Calculated properties

When a complex of one nitrogen vacancy and 2 hydrogen atoms near the interface of Si3N4 on the polar surfaces of GaN (6.0 Å from the Si3N4/N-face GaN(000-1) interface (interface 2), on the GaN side) is calculated with r²SCAN (remark: one site in one model; shallow levels aren't counted; its depth differs with its charge), the equilibrium charge state with EF = E_VBM of GaN is 3 e and the most stable defect charge when the Fermi energy is at the bottom of the GaN conduction band is 1 e.